Simulation summary

r2SCAN+rVV10 predicts that Ir(111) on MgSiN2(010) (β-NaFeO2 structure) (remark: this method failed its lab check) has a work of separation of 2.08 J/m^2, a work of adhesion (limited to the metal's work of cohesion) of 2.08 J/m^2 and a contact angle θ of 106 °.
r2SCAN+rVV10 predicts that a film of Rh(111) on KBr(001) (rock salt structure) (remark: this method failed a lab check: a work of adhesion's change between two substrates) has a work of separation of 0.59 J/m^2, a work of adhesion (limited to the metal's work of cohesion) of 0.59 J/m^2 and a contact angle θ of 141 °.
r2SCAN+rVV10 gives Im-3m Mo(100) on P4/nmm AgLaOS(001) (remark: this method failed a lab check: work of separation) a work of separation of 2.86 J/m^2.
a dielectric-dependent hybrid with spin–orbit coupling gives PbZrxTi1−xO3 (x = 0.5)/BaxPb1−xTiO3 (x = 0.5), strained to PbZr0.5Ti0.5O3 (001) a valence band step from Ba0.5Pb0.5TiO3 to PbZr0.5Ti0.5O3 of 0.202 eV, a computed band gap E_g of PbZr0.5Ti0.5O3 of 3.160 eV and a computed band gap E_g of Ba0.5Pb0.5TiO3 of 2.629 eV.
r2SCAN+rVV10 predicts that InGaN2(100) [wurtzite (11-20)] covered by MoN(10-10) (remark: this method failed a lab check: work of separation) has a work of separation of 2.21 J/m^2.
Experiment gives AgInTe2 (I-42d) a band gap of 0.96 eV (chalcopyrite). DFT-HSE06 predicts that AgInTe2 (silver indium telluride) (space group I-42d) has a computed E_CBM − E_VBM with spin-orbit coupling of 0.81 eV.
DFT-r2SCAN predicts that Pd5B2 on AlP(001) has a specific interface energy γ_i of 0.58 J/m^2.
a dielectric-dependent hybrid with spin–orbit coupling gives SrTiO3/CaHfxTi1−xO3 (x = 0.75), strained to SrTiO3 (001) (remark: this method failed a lab check: barrier for electrons) a conduction band step from SrTiO3 to CaHf0.75Ti0.25O3 of 1.101 eV.
r2SCAN+rVV10 predicts that V2AlC(0001) covered by YbHg(111) has a work of separation of 2.84 J/m^2, a shortest distance across the interface of 2.79 Å and a contact potential difference of -1.04 eV.
HSE06 with spin–orbit coupling gives InP/Cd0.4375Mg0.5625Se on InP(110) a valence band step from Cd0.4375Mg0.5625Se to InP of 0.817 eV, a computed band gap E_g of InP of 1.384 eV and a computed band gap E_g of Cd0.4375Mg0.5625Se of 2.458 eV.
r2SCAN+rVV10 with HSE06 band edges predicts that orthorhombic SrZrO3(101) contacted by TiIr3(100) (remark: this method failed a lab check: a barrier's change between two metals on one substrate) has an n-type SBH of 1.69 eV and a p-type SBH of 3.61 eV.
r2SCAN+rVV10 gives ZnSnP2(100) covered by Ge(100), lattice match 2 a work of separation of 1.35 J/m^2, a minimum film–substrate interatomic distance of 2.38 Å and a dipole-induced energy shift at the interface of -0.20 eV.
r2SCAN+rVV10 with HSE06 band edges gives an InGaN2(010) [wurtzite (10-10)]/CaSc2O4(100) stack a valence band step from CaSc2O4 to InGaN2 of 0.99 eV and a conduction band step from CaSc2O4 to InGaN2 of -2.61 eV.
r2SCAN+rVV10 predicts that P(010) covered by Cu3Sn(001) has a shortest distance across the interface of 2.42 Å and a dipole-induced potential shift at the interface of 0.07 eV.
r2SCAN+rVV10 with HSE06 band edges gives a LaSF(001)/RbSmS2(10-11) stack (remark: 4f levels left out) a valence band step from RbSmS2 to LaSF of -0.49 eV and a conduction band step from RbSmS2 to LaSF of -1.22 eV.
r2SCAN+rVV10 with HSE06 band edges predicts that SiB3(110) contacted by Rh(111) (remark: this method failed a lab check: a barrier's change between two metals on one substrate) has an n-type SBH of 0.90 eV and a p-type SBH of 1.29 eV.